At the r2SCAN level, MgLu$_{3}$N in Pm$\bar{3}$m shows a bulk modulus K of 87 GPa.
At the HSE06 level, Ca2PtAuN in P4/mmm shows a bulk modulus K of 81 GPa.
At the PET-MAD-S 1.6 (machine-learned potential) level, HfPd$_{2}$Si in P6$_{3}$/mmc shows a bulk modulus K of 174 GPa.
At the PBEsol level, ordered GaP$_{0.5}$As$_{0.25}$Sb$_{0.25}$ in P$\bar{4}$2m shows a bulk modulus K of 71 GPa.
According to r2SCAN, SrAg$_{2}$SiS$_{3}$Se in P1 has a bulk modulus K of 48 GPa.
At the AM05 level, SnCuGe in F$\bar{4}$3m shows a bulk modulus K of 83 GPa.
At the PBEsol level, ZrInZn$_{2}$ in I$\bar{4}$m2 shows a bulk modulus K of 94 GPa.
According to SevenNet-l3i5 (machine-learned potential), Mg$_{3}$Zn$_{3}$SiO$_{8}$ in C2/m has a bulk modulus K of 145 GPa.